Compound, Case, Functional, Remark, Thermochemical threshold energy at 0 K [eV]
the gas-phase dissociative ionization e⁻ + SiH2(PMe3) → SiH2⁺ + PMe3 + 2 e⁻, -, ωB97M-V//ωB97X-D3(BJ), not checked against measurements, 10.63
the gas-phase ion-pair formation e⁻ + ZnH(NiPr2) → ZnH⁻ + NiPr2⁺ (rearranged) + e⁻, -, r2SCAN-D4//ωB97X-D3(BJ), not checked against measurements, 7.43
gas-phase ion-pair formation e⁻ + Ta(CH2Ph)Cl4 → Ta(CH2Ph)Cl3⁺ + Cl⁻ + e⁻, -, r2SCAN-D4//ωB97X-D3(BJ), not checked against measurements, 6.52
gas-phase dissociative ionization e⁻ + Ti(MeCp)Cl3 → TiCl3⁺ + MeCp + 2 e⁻, -, B2GP-PLYP-D3(BJ)//ωB97X-D3(BJ), not checked against measurements, 12.33
O-atom loss on electron ionization of gaseous AlOF (products: AlF⁺ + O + 2 e⁻), -, r2SCAN-D4//ωB97X-D3(BJ), not checked against measurements, 13.75
gas-phase dissociative ionization e⁻ + dmae → CH2NMe2 + HCHO⁺ + 2 e⁻, parent molecule: 2-dimethylaminoethoxyl radical, r2SCAN-D4//ωB97X-D3(BJ), not checked against measurements, 11.02
"e + InCl2(NH3) → NH3 + InCl2+ + 2e (dissociative ionization, gas phase)", -, B2GP-PLYP-D3(BJ)//ωB97X-D3(BJ), not checked against measurements, 9.00
gas-phase dissociative electron attachment e⁻ + HfEtCl → HfCl⁻ + C2H5, -, ωB97M-V//ωB97X-D3(BJ), not checked against measurements; the spin-orbit correction may lower a closed shell slightly too much, 2.58